Simulation summary

Formula  Space group  System  Functional  Remark  Result
beta-Ga2O3  C2/m  W on Ga's site, on the Ga site with 6 O neighbours at a mean 2.00 Å, net spin 1 μB at charge +2 and 2 μB at charge +1  DFT-r2SCAN  -  generalized coordinate change ΔQ, charge states +2/+1 1.67 amu^½ Å; maximum displacement of any atom between the q = +2 and q = +1 geometries 0.12 Å
wurtzite GaN  -  interstitial O, total spin moment of 1 μB in the -1 charge state and 0 μB in the -2 charge state, with a metastable structure in the -2 charge state  DFT-HSE06  one charge is never the lowest (negative U)  generalized coordinate change ΔQ, charge states -1/-2 2.88 amu^½ Å; maximum displacement of any atom between the q = -1 and q = -2 geometries 0.42 Å
diamond-cubic Ge  Fd-3m, no. 227  defect pair of N at a substitutional site and the vacancy, total spin moment of 1 μB in the 0 charge state and 0 μB in the -1 charge state  DD-r²SCAN  the spin is unsure; depends on the cell's size  generalized coordinate change ΔQ, charge states 0/-1 2.85 amu^½ Å; maximum displacement of any atom between the q = 0 and q = -1 geometries 0.22 Å
normal Si-Si bond in the near-interface region of SiO2 on (001)-oriented Si (model 3)  -  Δz = 1.5 Å into Si from interface 1, bonded to 1 O, 3 Si  DFT-HSE06  one site in one model; one charge is only metastable; this method missed its lab check; includes rebonding  offset ΔQ of the potential energy minima in the configuration coordinate diagram, +2/0 8.7 amu^½ Å
monoclinic HfO2  P21/c  As on O's site, on the O site with 4 Hf neighbours at a mean 2.20 Å, net spin 0 μB at charge +5 and 1 μB at charge +4, in a metastable form at charge +5  DD-r²SCAN  it has rearranged away from the named sites; one charge is never the lowest (negative U); an unsure charge correction  generalized coordinate change ΔQ, charge states +5/+4 7.50 amu^½ Å; maximum displacement of any atom between the q = +5 and q = +4 geometries 0.58 Å
InGaZnO4  P2/m, no. 10  Rh dopant on a Ga site, no cation disorder, net spin moment per supercell 1 μB in charge state +1 and 2 μB in charge state 0  DD-r²SCAN  -  generalized coordinate change ΔQ, charge states +1/0 2.78 amu^½ Å; maximum displacement of any atom between the q = +1 and q = 0 geometries 0.27 Å
monoclinic ZrO2  P21/c  Si on Zr's site, net spin 0 μB at charge 0 and 1 μB at charge -1, in a metastable form at charge 0  DFT-HSE06  -  generalized coordinate change ΔQ, charge states 0/-1 5.55 amu^½ Å; maximum displacement of any atom between the q = 0 and q = -1 geometries 0.55 Å
diamond cubic Si  Fd-3m, no. 227  Mg at a substitutional site, total spin moment of 3 μB in the +1 charge state and 2 μB in the 0 charge state  DFT-HSE06  the spin is unsure  generalized coordinate change ΔQ, charge states +1/0 1.31 amu^½ Å; maximum displacement of any atom between the q = +1 and q = 0 geometries 0.12 Å
α-Al2O3  R-3c, no. 167  Sb dopant on an Al site, total spin moment of 1 μB in the -1 charge state and 0 μB in the -2 charge state  DFT-r2SCAN  -  generalized coordinate change ΔQ, charge states -1/-2 2.61 amu^½ Å; maximum displacement of any atom between the q = -1 and q = -2 geometries 0.29 Å
alpha-quartz SiO2  P3221, no. 154  F dopant on an O site, total spin moment of 1 μB in the 0 charge state and 0 μB in the -1 charge state, with a metastable structure in the -1 charge state  HISS  one charge is never the lowest (negative U)  generalized coordinate change ΔQ, charge states 0/-1 2.82 amu^½ Å; maximum displacement of any atom between the q = 0 and q = -1 geometries 0.27 Å
wurtzite ZnO  -  Mn dopant on a Zn site, total spin moment of 3 μB in the +2 charge state and 4 μB in the +1 charge state  DD-r²SCAN  -  generalized coordinate change ΔQ, charge states +2/+1 2.03 amu^½ Å; maximum displacement of any atom between the q = +2 and q = +1 geometries 0.20 Å
beta-Si3N4  -  defect pair of a Ge dopant on a Si site and a vacant N site, 3-coordinate N site, mean N–Si bond length 1.74 Å, spin-only moments 1 μB (charge -2) and 0 μB (charge -3), charge -3 in a higher-lying local minimum  DFT-r2SCAN  -  generalized coordinate change ΔQ, charge states -2/-3 2.57 amu^½ Å; maximum displacement of any atom between the q = -2 and q = -3 geometries 0.24 Å